Simulation summary

When Ba₃Bi₂(PO₄)₄ (C2/c) is calculated with r2SCAN, the pressure coefficient of the band gap dE_g/dP is 54.7 meV/GPa, the calculated derivative of the band gap with respect to ln V is -3.02 eV, the calculated derivative of the smallest direct gap with respect to ln V is -2.85 eV and the bulk modulus is 55.2 GPa.

When InW4Se8 (F-43m) is calculated with r2SCAN, the pressure coefficient of the band gap dE_g/dP is -8.6 meV/GPa, the calculated derivative of the band gap with respect to ln V is 0.74 eV, the calculated derivative of the smallest direct gap with respect to ln V is 0.94 eV, the volume dependence of the magnetic moment, ∂ln m/∂ln V is 0.42 and the bulk modulus is 85.9 GPa.